Computed values

SrPdGa4 (Pmma, no. 51)
functional: DFT-r2SCAN
number of electrons in occupied 4d states per Pd atom: 9.2
EF-referenced center of mass of the occupied Pd 4d partial DOS: -4.31 eV
number of electrons in occupied 4s states per Ga atom: 1.2
EF-referenced center of mass of the occupied Ga 4s partial DOS: -6.19 eV
number of electrons in occupied 4p states per Ga atom: 2.1
EF-referenced center of mass of the occupied Ga 4p partial DOS: -3.41 eV

ZrPd9Ga2 (P4/mmm, no. 123)
functional: DFT-r2SCAN
number of electrons in occupied 4d states per Zr atom: 2.8
EF-referenced center of mass of the occupied Zr 4d partial DOS: -3.04 eV
number of electrons in occupied 4d states per Pd atom: 9.3
EF-referenced center of mass of the occupied Pd 4d partial DOS: -2.78 eV
number of electrons in occupied 4s states per Ga atom: 1.3
EF-referenced center of mass of the occupied Ga 4s partial DOS: -6.16 eV

MgZr4SnC2 (P-6m2, no. 187)
functional: DFT-r2SCAN
number of electrons in occupied 4d states per Zr atom: 3.0
EF-referenced center of mass of the occupied Zr 4d partial DOS: -2.35 eV
number of electrons in occupied 5s states per Sn atom: 1.4
EF-referenced center of mass of the occupied Sn 5s partial DOS: -7.57 eV
number of electrons in occupied 5p states per Sn atom: 2.8
EF-referenced center of mass of the occupied Sn 5p partial DOS: -2.94 eV

RbCO2F (P21/m, no. 11)
functional: DFT-r2SCAN
number of electrons in occupied 2p states per F atom: 5.5
occupied F 2p band center relative to the valence band maximum: -3.95 eV

Fe2VAl (Fm-3m, no. 225)
functional: DFT-r2SCAN
number of electrons in occupied 3d states per Fe atom: 7.0
occupied Fe 3d band center relative to the valence band maximum: -1.85 eV
number of electrons in occupied 3d states per V atom: 3.9
occupied V 3d band center relative to the valence band maximum: -2.55 eV
number of electrons in occupied 3p states per Al atom: 2.6
occupied Al 3p band center relative to the valence band maximum: -3.53 eV

La2GaAs (Cmcm, no. 63)
functional: r2SCAN+rVV10
number of electrons in occupied 5d states per La atom: 1.9
number of electrons in occupied 4f states per La atom: 0.1
EF-referenced center of mass of the occupied La 4f partial DOS: -1.54 eV
number of electrons in occupied 4s states per Ga atom: 1.1
EF-referenced center of mass of the occupied Ga 4s partial DOS: -5.68 eV
number of electrons in occupied 4p states per Ga atom: 2.2

HgNi5Br12 (C2/m)
functional: r2SCAN+U+rVV10
number of electrons in occupied 5d states per Hg atom: 10
occupied Hg 5d band center relative to the valence band maximum: -5.82 eV
number of electrons in occupied 3d states per Ni atom: 8.3
occupied Ni 3d band center relative to the valence band maximum: -3.55 eV
number of electrons in occupied 4p states per Br atom: 5.5
occupied Br 4p band center relative to the valence band maximum: -2.17 eV

NbVPd4 (C2/m)
functional: DFT-r2SCAN
number of electrons in occupied 4d states per Nb atom: 4.1
EF-referenced center of mass of the occupied Nb 4d partial DOS: -2.80 eV
number of electrons in occupied 3d states per V atom: 3.7
EF-referenced center of mass of the occupied V 3d partial DOS: -1.73 eV
number of electrons in occupied 4d states per Pd atom: 9.2
EF-referenced center of mass of the occupied Pd 4d partial DOS: -3.43 eV

NaInP2S6 (Fdd2, no. 43)
functional: r2SCAN+rVV10
number of electrons in occupied 5s states per In atom: 0.9
occupied In 5s band center relative to the valence band maximum: -5.79 eV
number of electrons in occupied 5p states per In atom: 1.6
number of electrons in occupied 3p states per P atom: 2.9
number of electrons in occupied 3p states per S atom: 4.6
occupied S 3p band center relative to the valence band maximum: -2.01 eV

La2Zr2O5S2 (I4/mmm, no. 139)
functional: DFT-r2SCAN
number of electrons in occupied 5d states per La atom: 1.5
occupied La 5d band center relative to the valence band maximum: -2.97 eV
number of electrons in occupied 4f states per La atom: 0.2
occupied La 4f band center relative to the valence band maximum: -1.74 eV
number of electrons in occupied 4d states per Zr atom: 1.8
occupied Zr 4d band center relative to the valence band maximum: -4.07 eV

SrHfWO6 (P-31c)
functional: DFT-r2SCAN
number of electrons in occupied 5d states per Hf atom: 1.7
occupied Hf 5d band center relative to the valence band maximum: -2.92 eV
number of electrons in occupied 5d states per W atom: 3.0
occupied W 5d band center relative to the valence band maximum: -4.02 eV
number of electrons in occupied 2p states per O atom: 4.9
occupied O 2p band center relative to the valence band maximum: -1.88 eV

SrRh2GeAs (I4mm)
functional: DFT-r2SCAN
number of electrons in occupied 4d states per Rh atom: 8.4
EF-referenced center of mass of the occupied Rh 4d partial DOS: -3.19 eV
number of electrons in occupied 4s states per Ge atom: 1.5
EF-referenced center of mass of the occupied Ge 4s partial DOS: -9.31 eV
number of electrons in occupied 4p states per Ge atom: 2.9
EF-referenced center of mass of the occupied Ge 4p partial DOS: -3.82 eV

BaGaSi (P-6m2, no. 187)
functional: DFT-r2SCAN
number of electrons in occupied 3p states per Si atom: 3.3
EF-referenced center of mass of the occupied Si 3p partial DOS: -2.87 eV

YAm3Ti4O12 (P1)
functional: r2SCAN+U
number of electrons in occupied 4d states per Y atom: 1.1
EF-referenced center of mass of the occupied Y 4d partial DOS: -5.98 eV
number of electrons in occupied 6d states per Am atom: 1.0
EF-referenced center of mass of the occupied Am 6d partial DOS: -5.89 eV
number of electrons in occupied 5f states per Am atom: 6.6
EF-referenced center of mass of the occupied Am 5f partial DOS: -0.42 eV

KTlOs2O8 (C2/m)
functional: DFT-r2SCAN
number of electrons in occupied 5d states per Os atom: 4.8
occupied Os 5d band center relative to the valence band maximum: -7.32 eV
number of electrons in occupied 2p states per O atom: 4.7
occupied O 2p band center relative to the valence band maximum: -4.84 eV

AgBi2TeS3 (R-3m, no. 166)
functional: r2SCAN+rVV10
number of electrons in occupied 4d states per Ag atom: 9.8
EF-referenced center of mass of the occupied Ag 4d partial DOS: -3.58 eV
number of electrons in occupied 6s states per Bi atom: 1.9
EF-referenced center of mass of the occupied Bi 6s partial DOS: -10.30 eV
number of electrons in occupied 6p states per Bi atom: 2.3
number of electrons in occupied 5s states per Te atom: 1.9